Simulation summary

When a two-dimensional (2D) nanosheet of ordered W0.5Mo0.5O3 (+0.8% equibiaxial in-plane strain) is calculated with HSE06, the mean electron mass is 0.60 electron masses.

We ran r²SCAN+rVV10 on trigonal GeAs4S7 (space group P-3m1, no. 164) and found that its mean electron mass is 0.24 electron masses.

When NaAuSe (space group Cmme) is calculated with PBEsol, the mean electron mass is 0.29 electron masses.

When BaCuTeF (space group P4/nmm) (on the lattice of BaCuSeF) is calculated with LDA, the mean electron mass is 0.33 electron masses.

When FrLiHgTe2 (space group I-4m2) is calculated with r2SCAN, the mean electron mass is 0.13 electron masses.

When orthorhombic C3H5N3O8 (space group Cmc21, no. 36) (under 2 GPa) is calculated with rVV10 (remark: doubtful: two programs disagree under rVV10), the mean electron mass is 6.42 electron masses.

When monoclinic CuNCO (space group Cm, no. 8) is calculated with LDA, the mean electron mass is 1.70 electron masses.

When monoclinic CaHgAs (calcium mercury arsenide) (space group C2/m, no. 12) is calculated with r2SCAN, the mean electron mass is 0.18 electron masses.

We ran MGGAC on RbAgF6 (space group R-3m) (remark: doubtful) and found that its mean electron mass is 3.90 electron masses.

When hexagonal ordered GaTe0.5Se0.5 (space group P-6m2, no. 187) is calculated with rev-vdW-DF2 (remark: doubtful: the gap is so narrow that the bands may be inverted), the mean electron mass is 0.08 electron masses.

We ran r2SCAN on tetragonal ZnAuAgSiS4 (space group I-4, no. 82) (biaxially strained by +2% in the (001) plane, cell otherwise fixed) and found that its mean electron mass is 0.19 electron masses.

When As3N5 (space group C2/c) is calculated with PBEsol, the mean electron mass is 0.34 electron masses.

We ran mTASK on WSe2 (space group P-6m2) (+1.8% shear strain between [11-20] and [1-100]) (remark: doubtful) and found that its mean electron mass is 0.46 electron masses.

We ran mBJ on tetragonal yttrium tantalate (space group P-4m2, no. 115) (constrained to the BiTaO4 lattice) (remark: doubtful) and found that its mean electron mass is 1.00 electron masses.

When monoclinic ordered Sn1.5SiGe0.5N4 (space group Cm, no. 8) is calculated with vdW-DF-cx, the mean electron mass is 0.24 electron masses.

When monoclinic tantala (space group C2/m, no. 12) is calculated with LAK, the mean electron mass is 0.77 electron masses.